Ba6Bi3O2 (#139), (001) facet by r2SCAN+rVV10 -> E_surf 0.32 J/m^2
AgGa3As2Te2 (P-4m2), (001) surface by r2SCAN+rVV10 (remark: may be polar) -> E_surf 0.96 J/m^2
Ho3Fe4Ge4 (#71), (001) facet by r2SCAN meta-GGA -> E_surf 1.55 J/m^2
Y12Pd6Al (#204), (211) facet by r2SCAN meta-GGA -> E_surf 1.16 J/m^2
Sr6CdSn(BO3)6 (#148), (11-20) facet by r2SCAN meta-GGA -> E_surf 0.96 J/m^2
Ba4O3 (#166), (0001) facet by r2SCAN+rVV10 -> E_surf 0.56 J/m^2
MgZn4S5 (#82), (210) facet by r2SCAN meta-GGA -> E_surf 0.57 J/m^2
AgIn2AsS2 (#9), (110) facet by r2SCAN meta-GGA -> E_surf 0.51 J/m^2